* strontium-doped Hf0.5Zr0.5O2 in the polar Pca2_1 phase, Sr on 3.12% of cation sites with compensating V_O on 1.56% of O sites, clamped to the polar phase's (001) plane at +2% biaxial strain, in its own lowest orientation, one quasi-random Zr16Hf15SrO63 cell: DFT-LDA (remark: not checked against measurements) total energy difference with respect to the Pca2_1 ferroelectric film -14.1 meV per formula unit
* orthorhombic antipolar Hf0.5Zr0.5O2 (space group No. 61, Pbca) containing strontium on 6.25% of its cation sites and charge-balancing oxygen vacancies on 3.12% of its O sites, clamped to the polar phase's (111) plane at 0% biaxial strain, in its own lowest orientation, one quasi-random Hf15Zr15Sr2O62 cell: r2SCAN meta-GGA (remark: not checked against measurements) total energy difference with respect to the Pca2_1 ferroelectric film -19.1 meV per formula unit
* monoclinic P21/c HfO2 doped with 12.5% Ce on the cation sites, clamped to the polar phase's (001) plane at 0% biaxial strain, in its own lowest orientation, one quasi-random Hf28Ce4O64 cell: GGA-PBEsol (remark: not checked against measurements) total energy difference with respect to the Pca2_1 ferroelectric film -24.1 meV per formula unit
* gallium-doped ZrO2 in the polar Pca2_1 phase, Ga on 6.25% of cation sites with compensating V_O on 1.56% of O sites, clamped to the polar phase's (001) plane at +1% biaxial strain, in its own lowest orientation, one quasi-random Zr30Ga2O63 cell: DFT-LDA (remark: not checked against measurements) total energy difference with respect to the Pca2_1 ferroelectric film -4.0 meV per formula unit
* barium-doped HfO2 in the polar Pca2_1 phase, Ba on 6.25% of cation sites with compensating V_O on 3.12% of O sites, clamped to the polar phase's (111) plane at +2% biaxial strain, in its own lowest orientation, one quasi-random Hf30Ba2O62 cell: DFT-LDA (remark: not checked against measurements) total energy difference with respect to the Pca2_1 ferroelectric film 0.0 meV per formula unit
* scandium-doped tetragonal HfO2 (space group P42/nmc) with Sc on 6.25% of its cation sites and compensating vacancies on 1.56% of its O sites, clamped to the polar phase's (111) plane at 0% biaxial strain, in its own lowest orientation, one quasi-random Hf30Sc2O63 cell: DFT-LDA (remark: the same calculation in r2SCAN+rVV10 missed its lab check; the tetragonal cell is distorted, and is tetragonal only on average) total energy difference with respect to the Pca2_1 ferroelectric film 39.5 meV per formula unit
* orthorhombic antipolar ZrO2 (space group No. 61, Pbca) containing beryllium on 3.12% of its cation sites and charge-balancing oxygen vacancies on 1.56% of its O sites, clamped to the polar phase's (001) plane at 0% biaxial strain, in its own lowest orientation, one quasi-random Zr31BeO63 cell: r²SCAN+rVV10 (remark: not checked against measurements) total energy difference with respect to the Pca2_1 ferroelectric film -10.8 meV per formula unit
* titanium-doped HfO2 in the polar Pca2_1 phase, Ti on 12.5% of cation sites, clamped to the polar phase's (001) plane at -2% biaxial strain, in its own lowest orientation, one quasi-random Hf28Ti4O64 cell: GGA-PBEsol (remark: not checked against measurements) total energy difference with respect to the Pca2_1 ferroelectric film -18.8 meV per formula unit
* orthorhombic antipolar ZrO2 (space group No. 61, Pbca) containing erbium on 6.25% of its cation sites and charge-balancing oxygen vacancies on 1.56% of its O sites, clamped to the polar phase's (111) plane at 0% biaxial strain, in its own lowest orientation, one quasi-random Zr30Er2O63 cell: r2SCAN meta-GGA (remark: not checked against measurements) total energy difference with respect to the Pca2_1 ferroelectric film -5.6 meV per formula unit
* HfO2 in the monoclinic P21/c structure with 3.12% O-site vacancies, uncompensated, clamped to the polar phase's (111) plane at +2% biaxial strain, in its own lowest orientation, Hf32O62 cell: GGA-PBEsol (remark: not checked against measurements) total energy difference with respect to the Pca2_1 ferroelectric film -15.2 meV per formula unit
* La,Nb co-doped antipolar orthorhombic Pbca HfO2 with 6.25% La and 6.25% Nb on the cation sites, clamped to the polar phase's (001) plane at -2% biaxial strain, in its own lowest orientation, one quasi-random Hf28La2Nb2O64 cell: HSE06 on r²SCAN+rVV10 geometries (remark: not checked against measurements) total energy difference with respect to the Pca2_1 ferroelectric film -47.8 meV per formula unit
* N-substituted t-phase Hf0.5Zr0.5O2 (space group P42/nmc), 3.12% of anion sites N, 1.56% of O sites vacant for charge compensation, clamped to the polar phase's (111) plane at 0% biaxial strain, in its own lowest orientation, one quasi-random Hf16Zr16O61N2 cell: r2SCAN meta-GGA (remark: the same calculation in r2SCAN+rVV10 missed its lab check; the tetragonal cell has distorted in this method) total energy difference with respect to the Pca2_1 ferroelectric film 31.7 meV per formula unit
* polar orthorhombic (Pca21) ZrO2, clamped to the polar phase's (011) plane at -3% biaxial strain, in its own lowest orientation: HSE06 on r²SCAN+rVV10 geometries (remark: not checked against measurements) total energy difference with respect to the Pca2_1 ferroelectric film 0.0 meV per formula unit
* erbium-doped HfO2 in the polar Pca2_1 phase, Er on 6.25% of cation sites with compensating V_O on 1.56% of O sites, clamped to the polar phase's (111) plane at 0% biaxial strain, in its own lowest orientation, one quasi-random Hf30Er2O63 cell: r²SCAN+rVV10 (remark: not checked against measurements) total energy difference with respect to the Pca2_1 ferroelectric film 0.0 meV per formula unit
* N:HfO2 (antipolar Pbca, N on 3.12% of anion sites, compensating V_O on 1.56% of O sites), clamped to the polar phase's (001) plane at -2% biaxial strain, in its own lowest orientation, Hf32O61N2 cell: HSE06 on r²SCAN+rVV10 geometries (remark: not checked against measurements) total energy difference with respect to the Pca2_1 ferroelectric film -53.7 meV per formula unit
* Hf0.5Zr0.5O2 with the tetragonal P42/nmc structure, clamped to the polar phase's (101) plane at +2% biaxial strain, in its own lowest orientation, one quasi-random Hf16Zr16O64 cell: r²SCAN+rVV10 (remark: this method missed its lab check; the tetragonal cell is distorted, and is tetragonal only on average) total energy difference with respect to the Pca2_1 ferroelectric film 36.9 meV per formula unit
* polar orthorhombic (Pca21) HfO2 with La on 6.25% of the cation sites and compensating vacancies on 1.56% of the O sites, clamped to the polar phase's (001) plane at -2% biaxial strain, in its own lowest orientation, one quasi-random Hf30La2O63 cell: GGA-PBEsol (remark: not checked against measurements) total energy difference with respect to the Pca2_1 ferroelectric film -22.4 meV per formula unit
* magnesium-doped HfO2 in the polar Pca2_1 phase, Mg on 6.25% of cation sites with compensating V_O on 3.12% of O sites, clamped to the polar phase's (111) plane at -2% biaxial strain, in its own lowest orientation, one quasi-random Hf30Mg2O62 cell: DFT-LDA (remark: not checked against measurements) total energy difference with respect to the Pca2_1 ferroelectric film 0.0 meV per formula unit
* antipolar Pbca-Hf0.5Zr0.5O2 with 6.25% of the host cations replaced by tin, clamped to the polar phase's (111) plane at 0% biaxial strain, in its own lowest orientation, one quasi-random Hf15Zr15Sn2O64 cell: r2SCAN meta-GGA (remark: not checked against measurements) total energy difference with respect to the Pca2_1 ferroelectric film -9.3 meV per formula unit
* orthorhombic antipolar Hf0.5Zr0.5O2 (space group No. 61, Pbca) containing aluminum on 12.5% of its cation sites and charge-balancing oxygen vacancies on 3.12% of its O sites, clamped to the polar phase's (111) plane at 0% biaxial strain, in its own lowest orientation, one quasi-random Hf14Zr14Al4O62 cell: r²SCAN+rVV10 (remark: not checked against measurements; the polar phase is strongly distorted; a more distorted form of the stress-free polar phase is lower) total energy difference with respect to the Pca2_1 ferroelectric film 1.5 meV per formula unit
* tetragonal (P42/nmc) Hf0.5Zr0.5O2 with Ba on 3.12% of the cation sites and compensating vacancies on 1.56% of the O sites, clamped to the polar phase's (111) plane at -3% biaxial strain, in its own lowest orientation, one quasi-random Zr16Hf15BaO63 cell: GGA-PBEsol (remark: the same calculation in r2SCAN+rVV10 missed its lab check; the tetragonal cell is distorted, and is tetragonal only on average) total energy difference with respect to the Pca2_1 ferroelectric film -32.9 meV per formula unit
* orthorhombic antipolar ZrO2 (space group No. 61, Pbca) containing barium on 6.25% of its cation sites and charge-balancing oxygen vacancies on 3.12% of its O sites, clamped to the polar phase's (111) plane at 0% biaxial strain, in its own lowest orientation, one quasi-random Zr30Ba2O62 cell: DFT-LDA (remark: not checked against measurements) total energy difference with respect to the Pca2_1 ferroelectric film -19.9 meV per formula unit
* antipolar orthorhombic (Pbca) Hf0.5Zr0.5O2 with La on 12.5% of the cation sites and compensating vacancies on 3.12% of the O sites, clamped to the polar phase's (111) plane at +2% biaxial strain, in its own lowest orientation, one quasi-random Hf14Zr14La4O62 cell: r²SCAN+rVV10 (remark: not checked against measurements; the polar phase is strongly distorted) total energy difference with respect to the Pca2_1 ferroelectric film -1.1 meV per formula unit
* polar orthorhombic (Pca21) ZrO2 with Ce on 12.5% of the cation sites, clamped to the polar phase's (001) plane at +2% biaxial strain, in its own lowest orientation, one quasi-random Zr28Ce4O64 cell: r²SCAN+rVV10 (remark: not checked against measurements) total energy difference with respect to the Pca2_1 ferroelectric film -11.9 meV per formula unit
* calcium-doped tetragonal Hf0.5Zr0.5O2 (space group P42/nmc) with Ca on 6.25% of its cation sites and compensating vacancies on 3.12% of its O sites, clamped to the polar phase's (111) plane at +2% biaxial strain, in its own lowest orientation, one quasi-random Hf15Zr15Ca2O62 cell: HSE06 on r²SCAN+rVV10 geometries (remark: the same calculation in r2SCAN+rVV10 missed its lab check; the tetragonal cell is distorted, and is tetragonal only on average) total energy difference with respect to the Pca2_1 ferroelectric film -24.2 meV per formula unit